Interstitial F at the Ga core of the 90° Shockley partial in GaAs (gallium monoarsenide) in #216 (Burgers vector 1/6⟨112⟩, line along ⟨110⟩, glide plane (111), core structure: glide set, with the double-period reconstruction, one defect per 16.0 Å of line) was studied in r2SCAN, where its shortest interatomic distance from F in the bulk crystal (charge state -1) equals 2.30 Å and its Löwdin atomic charge on F in the bulk (q = -1) equals -0.52 e.
Within PBEsol, the solute Sn on the (111) surface of Ir (iridium) in #225 (unreconstructed, with the B step (close-packed, with a triangular microfacet), on the vicinal (332) surface with terraces 12.5 Å wide, one Sn per 8.1 Å of step, with Sn in place of a step-edge Ir atom) (remark: converged only to about 0.04 eV) is found to have a WF shift vs. the pristine surface of -0.16 eV.
The band of the Hf-O stretch of O bonded to three Hf and Si (one mode per cell) at the reacting site after the step O-H* + SiCl4 → O-SiCl3* + HCl on hydroxylated m-HfO2(-111) with 2.3 terminal and 2.3 bridging OH groups per nm² (1.3 nm² cell) was studied in r2SCAN+rVV10 (remark: the product may have lower forms; less sure, as it couples to atoms that were held), where its contribution of the assigned motion to the band equals 44 %.
a bilayer of GaSe-type Ga2SSe (Se-Ga-Ga-S from the bottom) on SnS2 midway between AbC AbbA and AbC BccB stacking (sites lettered from the bottom, anions in capitals, strained to a common lattice) was studied in HSE06-D3(BJ) on r2SCAN+rVV10 geometries (remark: not checked against measurements; sensitive to the layer spacing, which this method didn't relax), where its energy relative to AbC AbbA stacking equals 22.88 meV per unit cell.
Within HISS, the Fe interstitial (Fe_i) in corundum (aluminium oxide) (net spin 3 μB at charge +1 and 2 μB at charge 0) (remark: this method missed its lab check) is found to have a (+/0) thermodynamic transition level above the valence band edge of 7.64 eV and a (+/0) thermodynamic transition level below the conduction band edge of 1.81 eV.
Within r2SCAN ΔSCF on r2SCAN+rVV10 geometries, a surface Zr atom (bonded to 6 O, and to O of the adsorbate; 1.1 Å below the adsorbate-free surface's top heavy atom) beside the adsorbed product of the step O-Hf(NEtMe)3* + H2O → O-Hf(NEtMe)2(OH)* + HNEtMe (earlier: Hf(NEtMe)4 binds at O-H and loses NEtMe as HNEtMe) on ZrO2(001) (monoclinic, hydroxylated, bridging OH at 7.5 nm⁻²) (coverage 0.93 per nm²) (remark: its lab check passed, but had no case like this; the product may have lower forms; less sure for a transition metal in a compound) is found to have a ΔBE(Zr 3d5/2) vs. the substrate peak of -0.09 eV, a ΔBE_initial(Zr 3d5/2) vs. substrate peak of -0.23 eV and a Zr 3d5/2 final-state shift vs. the substrate line of 0.14 eV.
Within RPBE//r2SCAN+rVV10, the etch step *GaF2 + *N + HF(g) + H2O(g) → *GaF2-F + *N-H + H2O(g), where F is shared with Ga (HF splitting its H-F bond over GaF2 and N, with H2O as the proton's relay) on GaN(0001) with 3 F per 4 outermost Ga atoms (1.05 nm² cell) (remark: not checked against measurements; other bonds change too; the polar slab has an unscreened field) is found to have an energy of the separated products relative to the separated reactants of 0.04 eV.
Within RPBE, a cluster of 3 Ni atoms on bare CoSi2(111) ending in Si-Co-Si (lowest form found, unreacted with the surface) (remark: the same calculation in r2SCAN+rVV10 missed its lab check; the flat form isn't level) is found to have a cluster binding energy per atom vs. separated adatoms on the surface (positive = bound) of -0.52 eV, a ΔE for detaching one adatom to infinite separation on the surface of -0.06 eV, an energy per atom above the bulk-metal reference of -0.36 eV and an E_b/n relative to isolated gas-phase atoms (positive = bound) of 4.50 eV.